According to r2SCAN+rVV10, Ti$_2$WS$_8$ in Pm has a density of 4.27 g/cm³, an energy above competing phases of 27 meV/atom and a cohesive energy of 4.96 eV/atom. At the r2SCAN+rVV10 level, PbIBr in Pnma shows a mean electron effective mass of 0.68 m_e. According to r²SCAN, beryllium imide in Pmn2$_1$ has a volume of 8.6 Å³/atom. According to r2SCAN+rVV10, Ta$_3$WBC$_3$ in Cmcm has a formation energy of -0.67 eV/atom.